Calculated properties

## oxygen vacancy near the a-ZrO2/a-Al2O3 interface, within a-ZrO2, 4.2 Å beyond interface 1, first shell of 3 Zr
HISS results
remark: one site in one model; the glass itself may hold the carrier; a nearby site is lower; a lower state of another sort isn't counted; a lower structure may be missing; the same calculation in HSE06 missed its lab check
defect level (+2/+1) above E_V of a-ZrO2: 4.86 eV